First-principles data

| Crystal | Method | Remark | Result |
|---|---|---|---|
| Au3Ti on amorphous Al2O3 | DFT (r2SCAN) | a learned potential made the glass; this method failed a lab check: effective work function on HfO₂ | effective work function 4.362 eV |
| interface between HfRu and amorphous HfO₂ | DFT (r2SCAN) | a learned potential made the glass; this method failed a lab check: effective work function on HfO₂ | effective work function 3.732 eV |
| interface between Os₃Fe and amorphous ZrO₂ | DFT (r2SCAN) | a learned potential made the glass; this method failed a lab check: effective work function on HfO₂ | effective work function 4.515 eV |
| interface between Ir₃Zn and amorphous Al₂O₃ | DFT (r2SCAN) | a learned potential made the glass; this method failed a lab check: effective work function on HfO₂ | effective work function 4.327 eV |
| crystalline PtW on amorphous Al2O3 with 2 O/nm² between them | DFT (r2SCAN) | a learned potential made the glass; this method failed its lab check | effective work function 5.015 eV |
| interface between Sc₃W and amorphous SiO₂ | DFT (r2SCAN) | a learned potential made the glass | effective work function 3.265 eV; work function of the separated electrode 3.004 eV; unrelaxed interfacial separation energy per unit area 3.890 J/m^2 |
| interface between crystalline Mo₃NbC₄ and amorphous HfO₂, with 2 interfacial O atoms per nm² | DFT (r2SCAN) | a learned potential made the glass; this method failed its lab check | effective work function 4.087 eV |
| interface between crystalline BeNi and amorphous HfO₂, with 4.5 interfacial O atoms per nm² | DFT (r2SCAN) | a learned potential made the glass; this method failed its lab check | effective work function 4.365 eV |
| crystalline Ta3Hf on amorphous ZrO2 with 7 O/nm² between them | DFT (r2SCAN) | a learned potential made the glass; this method failed its lab check | effective work function 3.729 eV |
| crystalline NbScN2 on amorphous Al2O3 | DFT (r2SCAN) | a learned potential made the glass; this method failed its lab check | effective work function 3.512 eV |
| largely disordered Al3Cd on amorphous ZrO2 with 4.5 O/nm² between them | DFT (r2SCAN) | a learned potential made the glass; this method failed its lab check | effective work function 3.418 eV |
| crystalline NbRh on amorphous HfO2 with 7 O/nm² between them | DFT (r2SCAN) | a learned potential made the glass; this method failed its lab check | effective work function 4.488 eV |